r2SCAN+rVV10 gives tetragonal BaAu2SnSb [I-4m2] an electron occupation of the 5p subshell per tin atom of 2.9, a centroid of the occupied Sn 5p PDOS (EF = 0) of -3.19 eV, an electron occupation of the 5s subshell per antimony atom of 1.8, a centroid of the occupied Sb 5s PDOS (EF = 0) of -9.36 eV, an electron occupation of the 5p subshell per antimony atom of 3.7 and a centroid of the occupied Sb 5p PDOS (EF = 0) of -3.31 eV.
r2SCAN predicts that tetragonal ordered Ba0.5Sr2.5Zn2 [P4/mmm] has a formation energy per atom of -0.12 eV/atom.